Calculated properties

* monoclinic HfO2 in P21/c, Ru on Hf's site, net spin 1 μB at charge -3 and 0 μB at charge -4, in a metastable form at charge -3: DFT (r2SCAN) (remark: one charge is never the lowest (negative U); the carrier changes its orbital on the way; one vibration describes it poorly; the host also self-traps holes; such barriers missed their lab check, and real ones can be far lower) E<sub>b</sub> (Marcus), hole capture, q = -4 0.85 eV
* dissociation of CH<sub>3</sub>NCH<sub>2</sub>* into CH<sub>3</sub>NCH* and H* on Si-terminated hexagonal MoSi<sub>2</sub>(10-11): r2SCAN+rVV10//rev-vdW-DF2 (remark: the same calculation in rev-vdW-DF2 missed its lab check) reaction barrier measured from the adsorbed reactant 0.99 eV, E<sub>TS</sub> relative to the gas-phase reactant -1.23 eV